Calculated properties

Compound; Case; Method; Remark; Result
gaseous MoOF3; name: trifluorooxomolybdenum; binary-encounter-Bethe (BEB) theory on G0W0 levels//ωB97X-D3(BJ); not checked against measurements; "10 eV total electron ionisation (EI) cross-section 0.00689 Å²; 12 eV total electron ionisation (EI) cross-section 0.0829 Å²; 15 eV total electron ionisation (EI) cross-section 0.265 Å²; 20 eV total electron ionisation (EI) cross-section 1.70 Å²; 30 eV total electron ionisation (EI) cross-section 4.44 Å²; 50 eV total electron ionisation (EI) cross-section 7.30 Å²"
gaseous PMe2; name: dimethylphosphorus; binary-encounter-Bethe (BEB) theory on G0W0 levels//ωB97X-D3(BJ); not checked against measurements; "10 eV total electron ionisation (EI) cross-section 0.275 Å²; 12 eV total electron ionisation (EI) cross-section 0.882 Å²; 15 eV total electron ionisation (EI) cross-section 2.03 Å²; 20 eV total electron ionisation (EI) cross-section 4.54 Å²; 30 eV total electron ionisation (EI) cross-section 7.90 Å²; 50 eV total electron ionisation (EI) cross-section 10.3 Å²"
gaseous MoBr4; name: molybdenum tetrabromide; binary-encounter-Bethe (BEB) theory on G0W0 levels//ωB97X-D3(BJ); not checked against measurements; "10 eV total electron ionisation (EI) cross-section 0.185 Å²; 12 eV total electron ionisation (EI) cross-section 1.07 Å²; 15 eV total electron ionisation (EI) cross-section 4.95 Å²; 20 eV total electron ionisation (EI) cross-section 10.7 Å²; 30 eV total electron ionisation (EI) cross-section 17.3 Å²; 50 eV total electron ionisation (EI) cross-section 21.6 Å²"
gaseous NbFCl3; name: trichlorofluoroniobium; binary-encounter-Bethe (BEB) theory on G0W0 levels//ωB97X-D3(BJ); not checked against measurements; "10 eV total electron ionisation (EI) cross-section 0.130 Å²; 12 eV total electron ionisation (EI) cross-section 0.282 Å²; 15 eV total electron ionisation (EI) cross-section 1.92 Å²; 20 eV total electron ionisation (EI) cross-section 5.63 Å²; 30 eV total electron ionisation (EI) cross-section 10.6 Å²; 50 eV total electron ionisation (EI) cross-section 14.6 Å²"
gaseous Ge(OMe)3; name: trimethoxogermanium; binary-encounter-Bethe (BEB) theory on G0W0 levels//ωB97X-D3(BJ); not checked against measurements; "10 eV total electron ionisation (EI) cross-section 0.113 Å²; 12 eV total electron ionisation (EI) cross-section 0.610 Å²; 15 eV total electron ionisation (EI) cross-section 2.12 Å²; 20 eV total electron ionisation (EI) cross-section 5.81 Å²; 30 eV total electron ionisation (EI) cross-section 11.4 Å²; 50 eV total electron ionisation (EI) cross-section 16.4 Å²"
gaseous dmp; name: 3-dimethylaminopropyl radical; binary-encounter-Bethe (BEB) theory on G0W0 levels//ωB97X-D3(BJ); not checked against measurements; "10 eV total electron ionisation (EI) cross-section 0.388 Å²; 12 eV total electron ionisation (EI) cross-section 0.895 Å²; 15 eV total electron ionisation (EI) cross-section 2.41 Å²; 20 eV total electron ionisation (EI) cross-section 6.15 Å²; 30 eV total electron ionisation (EI) cross-section 11.8 Å²; 50 eV total electron ionisation (EI) cross-section 16.4 Å²"
gaseous TeCl(NiPr2); name: chloro(diisopropylamido)tellurium; binary-encounter-Bethe (BEB) theory on G0W0 levels//ωB97X-D3(BJ); not checked against measurements; "10 eV total electron ionisation (EI) cross-section 0.799 Å²; 12 eV total electron ionisation (EI) cross-section 1.92 Å²; 15 eV total electron ionisation (EI) cross-section 5.26 Å²; 20 eV total electron ionisation (EI) cross-section 11.9 Å²; 30 eV total electron ionisation (EI) cross-section 21.1 Å²; 50 eV total electron ionisation (EI) cross-section 27.9 Å²"
gaseous WH2F3; name: trifluorodihydridotungsten; binary-encounter-Bethe (BEB) theory on G0W0 levels//ωB97X-D3(BJ); not checked against measurements; "10 eV total electron ionisation (EI) cross-section 0.0648 Å²; 12 eV total electron ionisation (EI) cross-section 0.176 Å²; 15 eV total electron ionisation (EI) cross-section 0.591 Å²; 20 eV total electron ionisation (EI) cross-section 2.22 Å²; 30 eV total electron ionisation (EI) cross-section 5.01 Å²; 50 eV total electron ionisation (EI) cross-section 7.64 Å²"
gaseous InMe2Br; name: bromodimethylindium; binary-encounter-Bethe (BEB) theory on G0W0 levels//ωB97X-D3(BJ); not checked against measurements; "10 eV total electron ionisation (EI) cross-section 0.0671 Å²; 12 eV total electron ionisation (EI) cross-section 1.16 Å²; 15 eV total electron ionisation (EI) cross-section 3.15 Å²; 20 eV total electron ionisation (EI) cross-section 6.77 Å²; 30 eV total electron ionisation (EI) cross-section 11.4 Å²; 50 eV total electron ionisation (EI) cross-section 14.9 Å²"
gaseous TiF(OH)2; name: fluorodihydroxotitanium; binary-encounter-Bethe (BEB) theory on G0W0 levels//ωB97X-D3(BJ); not checked against measurements; "10 eV total electron ionisation (EI) cross-section 0.0841 Å²; 12 eV total electron ionisation (EI) cross-section 0.182 Å²; 15 eV total electron ionisation (EI) cross-section 0.939 Å²; 20 eV total electron ionisation (EI) cross-section 2.69 Å²; 30 eV total electron ionisation (EI) cross-section 5.28 Å²; 50 eV total electron ionisation (EI) cross-section 7.81 Å²"
gaseous SnF(NH2); name: amidofluorotin; binary-encounter-Bethe (BEB) theory on G0W0 levels//ωB97X-D3(BJ); not checked against measurements; "10 eV total electron ionisation (EI) cross-section 0.000111 Å²; 12 eV total electron ionisation (EI) cross-section 0.502 Å²; 15 eV total electron ionisation (EI) cross-section 1.40 Å²; 20 eV total electron ionisation (EI) cross-section 3.14 Å²; 30 eV total electron ionisation (EI) cross-section 5.51 Å²; 50 eV total electron ionisation (EI) cross-section 7.45 Å²"
gaseous TiClI; name: chloroiodotitanium; binary-encounter-Bethe (BEB) theory on Hartree-Fock orbitals with an ωB97M-V threshold; not checked against measurements; "10 eV total electron ionisation (EI) cross-section 0.133 Å²; 12 eV total electron ionisation (EI) cross-section 1.02 Å²; 15 eV total electron ionisation (EI) cross-section 3.19 Å²; 20 eV total electron ionisation (EI) cross-section 6.28 Å²; 30 eV total electron ionisation (EI) cross-section 9.67 Å²; 50 eV total electron ionisation (EI) cross-section 11.8 Å²"
gaseous IrS3; name: iridium trisulfide; binary-encounter-Bethe (BEB) theory on Hartree-Fock orbitals with an ωB97M-V threshold; "not checked against measurements; its ionization threshold is unsure; spin-contaminated"; 10 eV total electron ionisation (EI) cross-section 0.110 Å²
gaseous InMe2(SiCl3); name: dimethyl(trichlorosilyl)indium; binary-encounter-Bethe (BEB) theory on G0W0 levels//ωB97X-D3(BJ); not checked against measurements; "10 eV total electron ionisation (EI) cross-section 0.141 Å²; 12 eV total electron ionisation (EI) cross-section 0.878 Å²; 15 eV total electron ionisation (EI) cross-section 3.74 Å²; 20 eV total electron ionisation (EI) cross-section 9.61 Å²; 30 eV total electron ionisation (EI) cross-section 17.3 Å²; 50 eV total electron ionisation (EI) cross-section 23.3 Å²"
gaseous iPr-amd; name: the neutral radical of the N,N'-diisopropylacetamidinato ligand; binary-encounter-Bethe (BEB) theory on G0W0 levels//ωB97X-D3(BJ); not checked against measurements; "10 eV total electron ionisation (EI) cross-section 0.117 Å²; 12 eV total electron ionisation (EI) cross-section 0.790 Å²; 15 eV total electron ionisation (EI) cross-section 3.19 Å²; 20 eV total electron ionisation (EI) cross-section 9.18 Å²; 30 eV total electron ionisation (EI) cross-section 18.0 Å²; 50 eV total electron ionisation (EI) cross-section 25.3 Å²"
gaseous Zr(NH2)3(NMe2); name: triamido(dimethylamido)zirconium; binary-encounter-Bethe (BEB) theory on G0W0 levels//ωB97X-D3(BJ); not checked against measurements; "10 eV total electron ionisation (EI) cross-section 0.666 Å²; 12 eV total electron ionisation (EI) cross-section 1.98 Å²; 15 eV total electron ionisation (EI) cross-section 4.61 Å²; 20 eV total electron ionisation (EI) cross-section 9.64 Å²; 30 eV total electron ionisation (EI) cross-section 16.4 Å²; 50 eV total electron ionisation (EI) cross-section 21.9 Å²"